{"formula": "reduced-density amorphous InGaZnO4 (ρ = 5.53 g cm⁻³)", "case": "Zn atom (bonded to 3 O; to 4 O without the defect; 2.70 Å from the defect) at an O vacancy holding one H (charge +1; as H on metal; the missing O was bonded to 2 In and 1 Zn; nearest metals In at 2.1 Å, In at 2.1 Å, Zn at 2.7 Å, Zn at 3.6 Å and Zn at 3.6 Å)", "xc": "HSE06 on r2SCAN geometries", "remark": "such values missed their lab check; a learned potential made the glass", "⁶⁷Zn NMR quadrupolar coupling parameter C_Q [MHz]": 54.9}
{"formula": "a-InGaZnO (In:Ga:Zn = 1:1:4)", "case": "Zn atom (bonded to 4 O; 3.37 Å from the defect) at interstitial H (charge +1; as a hydroxyl; nearest metals Zn at 2.3 Å, Zn at 2.4 Å, Zn at 2.4 Å, Zn at 2.6 Å and Zn at 2.7 Å)", "xc": "LAK on r2SCAN geometries", "remark": "such values missed their lab check; a learned potential made the glass; includes a lasting rearrangement of the glass", "⁶⁷Zn NMR quadrupolar coupling parameter C_Q [MHz]": 43.3}
{"formula": "a-InGaZnO (In:Ga:Zn = 1:3:6)", "case": "Zn atom (bonded to 4 O at 1.92 to 2.03 Å), defect-free, quenched sample 4", "xc": "LAK on r2SCAN geometries", "remark": "such values missed their lab check; a learned potential made the glass", "⁶⁷Zn NMR quadrupolar coupling parameter C_Q [MHz]": 16.1}
{"formula": "amorphous In-Ga-Zn oxide (In:Ga:Zn = 2:1:1)", "case": "Zn atom (bonded to 4 O at 1.89 to 2.20 Å), defect-free, quenched sample 4", "xc": "LAK on r2SCAN geometries", "remark": "such values missed their lab check; a learned potential made the glass", "⁶⁷Zn NMR quadrupolar coupling parameter C_Q [MHz]": 28.6}